r²SCAN+U gives ordered K0.5Na0.5MoO2 [R-3m] an incompressibility of 107 GPa. r2SCAN gives scheelite LuNbO4 [I41/a] a D_calc of 7.73 g cm⁻³, an energy above the lowest-energy combination of other phases of -102 meV per atom and an E_coh of 7.11 eV per atom. r²SCAN+U gives NiPdO3 [P21/c] a net magnetic moment μ of 0.00 μB per atom. DD-RSH-CAM with spin-orbit coupling gives TlLaS2 [R-3m] a calculated bandgap of 2.77 eV. r2SCAN gives Mg4BeSi10O25 [Cmme] a calculated bandgap of 5.67 eV. r²SCAN+U gives Nd2Ti2O7 [P2_1] an incompressibility of 163 GPa. r2SCAN predicts that Mo7Re4RuAl2 [P4/mmm] has a calculated bandgap of 0.00 eV. r2SCAN predicts that w-InN has a D_calc of 6.86 g cm⁻³ and an E_coh of 3.69 eV per atom. Experiment gives it a density of 6.88 g/cm³ (wurtzite, 300 K) and a cohesive energy of 3.86 eV per atom (heats of formation). r2SCAN predicts that Bi2WO6 [Pbcn] has a hole effective mass in the heaviest direction of 4.92 m₀, a VB1–VB2 splitting at the VBM of 0.21 eV, a minimum splitting between the top two valence bands near the VBM of 0.00 eV and a splitting between the spin-up and spin-down valence band maxima of 0.00 eV. r2SCAN gives Ti3Ru2O11 [C2/c] an incompressibility of 193 GPa. HSE06 gives BPH4 [Pmmn] a calculated lowest direct bandgap of 6.11 eV. r2SCAN gives beta-B2O3 [Cmc21] a formation enthalpy of -2.53 eV per atom. Measurements on B2O3 (phase not stated) find a formation enthalpy of -1272.8 kJ/mol (298 K).